Computed values

[HISS] cubic C (space group Fd-3m), N(C), net spin 0 μB at charge +1 and 1 μB at charge 0 (remark: such values missed their lab check): emission width at 0 K (hole capture at charge 0) = 0.58 eV